Computed values

Calculations on a Zn atom (bonded to 5 O; to 4 O without the defect; 3.41 Å from the defect) at an O vacancy holding one H (charge +1; as H on metal; the missing O was bonded to 2 In and 2 Zn; nearest metals Zn at 1.9 Å, In at 2.1 Å, In at 2.2 Å, Zn at 2.7 Å and Zn at 3.4 Å) in amorphous In-Zn-O with In:Zn = 1:2 with LAK on r2SCAN geometries (remark: such values missed their lab check; a learned potential made the glass; includes a lasting rearrangement of the glass) yield a ⁶⁷Zn NMR quadrupolar coupling parameter C_Q of 32.2 MHz. With DFT (r2SCAN), we obtain for a Zn atom (bonded to 4 O; 3.28 Å from the defect) at an O vacancy holding one H (charge +1; as H on metal; the missing O was bonded to 1 In and 3 Zn; nearest metals In at 1.8 Å, Zn at 2.1 Å, Zn at 2.3 Å, Zn at 3.1 Å and Zn at 3.3 Å) in amorphous In-Zn-O with In:Zn = 1:1 (remark: such values missed their lab check; a learned potential made the glass; includes a lasting rearrangement of the glass) a ⁶⁷Zn NMR quadrupolar coupling parameter C_Q of 17.4 MHz and an EFG tensor asymmetry of 0.78. With DFT (r2SCAN), we obtain for a Zn atom (bonded to 4 O at 1.93 to 2.02 Å) in amorphous Ga-Zn oxide (Ga:Zn = 1:5) (defect-free, quenched sample 6) (remark: such values missed their lab check; a learned potential made the glass) a ⁶⁷Zn NMR quadrupolar coupling parameter C_Q of 29.7 MHz and an EFG tensor asymmetry of 0.11. Calculations on a Zn atom (bonded to 4 O at 1.93 to 2.03 Å) in amorphous indium gallium zinc oxide with an atomic ratio of In:Ga:Zn = 2:1:3 (defect-free, quenched sample 5) with HSE06 on r2SCAN geometries (remark: such values missed their lab check; a learned potential made the glass) yield a ⁶⁷Zn NMR quadrupolar coupling parameter C_Q of 15.7 MHz. Calculations on a Zn atom (bonded to 5 O at 1.90 to 2.18 Å) in amorphous In-Ga-Zn oxide (In:Ga:Zn = 3:2:1) (defect-free, quenched sample 8) with DFT (r2SCAN) (remark: such values missed their lab check; a learned potential made the glass) yield a ⁶⁷Zn NMR quadrupolar coupling parameter C_Q of 8.8 MHz and an EFG tensor asymmetry of 0.38. Calculations on a Zn atom (bonded to 4 O; 3.22 Å from the defect) at interstitial H (charge -1; as a hydroxyl; nearest metals Ga at 2.5 Å, Ga at 2.5 Å, Ga at 2.6 Å, Ga at 3.0 Å and Ga at 3.1 Å) in amorphous Ga-Zn-O with Ga:Zn = 2:1 with LAK on r2SCAN geometries (remark: such values missed their lab check; a learned potential made the glass; metals trap two of the electrons; includes a lasting rearrangement of the glass) yield a ⁶⁷Zn NMR quadrupolar coupling parameter C_Q of -27.8 MHz. With DFT (r2SCAN), we obtain for a Zn atom (bonded to 4 O; 3.60 Å from the defect) at an O vacancy (charge +2; the missing O was bonded to 3 Ga; nearest metals Ga at 1.6 Å, Ga at 2.1 Å, Ga at 2.7 Å, Ga at 2.7 Å and In at 3.2 Å) in a-InGaZnO<sub>4</sub> obtained at a quenching rate of 3 K ps⁻¹ (remark: such values missed their lab check; a learned potential made the glass; includes a lasting rearrangement of the glass) a ⁶⁷Zn NMR quadrupolar coupling parameter C_Q of -13.2 MHz and an EFG tensor asymmetry of 0.56. Calculations on a Zn atom (bonded to 4 O; 3.12 Å from the defect) at an O vacancy with one H 3.0 Å away (charge -1; as H on metal; the missing O was bonded to 1 In and 2 Zn; the metals nearest to the vacant site are In at 1.5 Å, Zn at 1.7 Å, Zn at 2.6 Å, Ga at 3.1 Å and Zn at 3.1 Å) in amorphous indium gallium zinc oxide with an atomic ratio of In:Ga:Zn = 1:1:4 with DFT (r2SCAN) (remark: such values missed their lab check; a learned potential made the glass; metals trap two of the electrons, and in HSE06 such forms are almost never as stable as charge +1) yield a ⁶⁷Zn NMR quadrupolar coupling parameter C_Q of 22.6 MHz and an EFG tensor asymmetry of 0.57. With HSE06 on r2SCAN geometries, we obtain for a Zn atom (bonded to 6 O; to 5 O without the defect; 2.55 Å from the defect) at interstitial H (charge -1; as a hydroxyl; nearest metals Ga at 2.4 Å, Zn at 2.6 Å, In at 2.8 Å, Ga at 3.0 Å and Ga at 3.1 Å) in amorphous indium gallium zinc oxide with an atomic ratio of In:Ga:Zn = 2:3:1 (remark: such values missed their lab check; a learned potential made the glass; metals trap two of the electrons, and in HSE06 such forms are almost never as stable as charge +1; includes a lasting rearrangement of the glass) a ⁶⁷Zn NMR quadrupolar coupling parameter C_Q of 15.1 MHz. Calculations on a Zn atom (bonded to 4 O; 2.53 Å from the defect) at interstitial H (charge +1; as a hydroxyl; nearest metals In at 2.4 Å, Zn at 2.5 Å, In at 2.6 Å, In at 2.7 Å and In at 3.0 Å) in amorphous In-Ga-Zn oxide (In:Ga:Zn = 5:1:6) with DFT (r2SCAN) (remark: such values missed their lab check; a learned potential made the glass) yield a ⁶⁷Zn NMR quadrupolar coupling parameter C_Q of 16.2 MHz and an EFG tensor asymmetry of 0.55. Calculations on a Zn atom (with a share of the trapped electrons; neighbours O at 1.98, 2.06 and 2.07 Å; nearest metal Zn at 2.45 Å; 1.9 Å from the defect) at an O vacancy (charge 0; the missing O was bonded to 1 In and 3 Zn; nearest metals Zn at 1.8 Å, Zn at 1.9 Å, In at 2.2 Å, Zn at 2.8 Å and Zn at 3.4 Å) in amorphous In-Zn oxide (In:Zn = 1:3) with LAK on r2SCAN geometries (remark: such values missed their lab check; a learned potential made the glass) yield a ⁶⁷Zn NMR quadrupolar coupling parameter C_Q of 44.9 MHz and an EFG tensor asymmetry of 0.14. Calculations on a Zn atom (bonded to 4 O; 3.52 Å from the defect) at interstitial H (charge +1; as a hydroxyl; nearest metals Zn at 2.5 Å, Ga at 2.5 Å, Ga at 2.5 Å, Ga at 2.6 Å and Zn at 2.8 Å) in amorphous Ga-Zn oxide (Ga:Zn = 1:1) with LAK on r2SCAN geometries (remark: such values missed their lab check; a learned potential made the glass; includes a lasting rearrangement of the glass) yield a ⁶⁷Zn NMR quadrupolar coupling parameter C_Q of 19.2 MHz. Calculations on a Zn atom (bonded to 3 O; to 4 O without the defect; 1.90 Å from the defect) at an O vacancy with one H 3.8 Å away (charge -1; as H on metal; the missing O was bonded to 1 Ga and 2 Zn; the metals nearest to the vacant site are In at 1.6 Å, In at 1.8 Å, Zn at 1.9 Å, Zn at 3.5 Å and In at 3.6 Å) in amorphous indium gallium zinc oxide with an atomic ratio of In:Ga:Zn = 5:1:3 with HSE06 on r2SCAN geometries (remark: such values missed their lab check; a learned potential made the glass; it may ionize in a larger cell; metals trap two of the electrons, and in HSE06 such forms are almost never as stable as charge +1) yield a ⁶⁷Zn NMR quadrupolar coupling parameter C_Q of 43.0 MHz. Calculations on a Zn atom (bonded to 4 O at 1.91 to 2.27 Å) in amorphous indium gallium zinc oxide with an atomic ratio of In:Ga:Zn = 1:1:2 (defect-free, quenched sample 7) with DFT (r2SCAN) (remark: such values missed their lab check; a learned potential made the glass) yield a ⁶⁷Zn NMR quadrupolar coupling parameter C_Q of -27.8 MHz and an EFG tensor asymmetry of 0.83. Calculations on a Zn atom (bonded to 4 O; to 5 O without the defect; 2.46 Å from the defect) at an O vacancy (charge +2; the missing O was bonded to 4 Zn; nearest metals Zn at 2.0 Å, Zn at 2.1 Å, Zn at 2.3 Å, Zn at 2.5 Å and Zn at 3.3 Å) in amorphous In-Zn-O with In:Zn = 1:5 with DFT (r2SCAN) (remark: such values missed their lab check; a learned potential made the glass; includes a lasting rearrangement of the glass) yield a ⁶⁷Zn NMR quadrupolar coupling parameter C_Q of 41.0 MHz and an EFG tensor asymmetry of 0.10. Calculations on a Zn atom (bonded to 5 O; 2.56 Å from the defect) at an O vacancy holding two H (charge +2; as one H on metal and a hydroxyl; the missing O was bonded to 3 Ga and 1 Zn; nearest metals Ga at 1.8 Å, Ga at 2.0 Å, Ga at 2.4 Å, Zn at 2.7 Å and Ga at 3.5 Å) in amorphous indium gallium zinc oxide with an atomic ratio of In:Ga:Zn = 1:4:1 with LAK on r2SCAN geometries (remark: such values missed their lab check; a learned potential made the glass; the sign means little, as η is near 1) yield a ⁶⁷Zn NMR quadrupolar coupling parameter C_Q of 20.2 MHz. Calculations on a Zn atom (bonded to 3 O; to 4 O without the defect; 2.28 Å from the defect) at an O vacancy holding two H (charge 0; as two H on metals; the missing O was bonded to 4 Zn; nearest metals Zn at 1.6 Å, Zn at 1.8 Å, Zn at 2.3 Å, Zn at 2.6 Å and Zn at 3.4 Å) in amorphous Ga-Zn oxide (Ga:Zn = 1:2) with HSE06 on r2SCAN geometries (remark: such values missed their lab check; a learned potential made the glass) yield a ⁶⁷Zn NMR quadrupolar coupling parameter C_Q of 46.3 MHz. With DFT (r2SCAN), we obtain for a Zn atom (bonded to 4 O; 2.71 Å from the defect) at interstitial H (charge +1; as a hydroxyl; nearest metals In at 2.7 Å, Zn at 2.7 Å, Zn at 2.8 Å, In at 2.8 Å and In at 2.9 Å) in amorphous indium gallium zinc oxide with an atomic ratio of In:Ga:Zn = 4:1:1 (remark: such values missed their lab check; a learned potential made the glass) a ⁶⁷Zn NMR quadrupolar coupling parameter C_Q of -26.7 MHz and an EFG tensor asymmetry of 0.40. With HSE06 on r2SCAN geometries, we obtain for a Zn atom (with a share of the trapped electrons; neighbours O at 1.97, 2.06 and 2.17 Å; nearest metal Zn at 2.51 Å; 3.75 Å from the defect) at interstitial H (charge -1; as a hydroxyl; nearest metals Zn at 2.3 Å, Zn at 2.3 Å, Zn at 2.6 Å, Zn at 2.7 Å and In at 2.8 Å) in amorphous indium gallium zinc oxide with an atomic ratio of In:Ga:Zn = 1:3:6 (remark: such values missed their lab check; a learned potential made the glass; metals trap two of the electrons, and in HSE06 such forms are almost never as stable as charge +1; the sign means little, as η is near 1) a ⁶⁷Zn NMR quadrupolar coupling parameter C_Q of 27.6 MHz and an EFG tensor asymmetry of 0.94. With LAK on r2SCAN geometries, we obtain for a Zn atom (bonded to 4 O; 3.10 Å from the defect) at an O vacancy holding one H (charge +1; as H on metal; the missing O was bonded to 1 In and 2 Ga; nearest metals Ga at 1.7 Å, In at 2.7 Å, Ga at 2.9 Å, Ga at 3.0 Å and Zn at 3.1 Å) in amorphous indium gallium zinc oxide with an atomic ratio of In:Ga:Zn = 1:2:1 (remark: such values missed their lab check; a learned potential made the glass) a ⁶⁷Zn NMR quadrupolar coupling parameter C_Q of -28.8 MHz. With DFT (r2SCAN), we obtain for a Zn atom (bonded to 4 O; 3.10 Å from the defect) at interstitial H (charge -1; as H on metal; nearest metals Ga at 1.7 Å, In at 1.8 Å, Zn at 3.0 Å, In at 3.0 Å and Zn at 3.1 Å) in amorphous indium gallium zinc oxide with an atomic ratio of In:Ga:Zn = 2:1:2 (remark: such values missed their lab check; a learned potential made the glass; usually not the lowest form at this charge; includes a lasting rearrangement of the glass) a ⁶⁷Zn NMR quadrupolar coupling parameter C_Q of 20.9 MHz and an EFG tensor asymmetry of 0.49. Calculations on a Zn atom (bonded to 4 O at 1.94 to 2.01 Å) in amorphous indium gallium zinc oxide with an atomic ratio of In:Ga:Zn = 2:1:1 (defect-free, quenched sample 8) with HSE06 on r2SCAN geometries (remark: such values missed their lab check; a learned potential made the glass) yield a ⁶⁷Zn NMR quadrupolar coupling parameter C_Q of -11.0 MHz.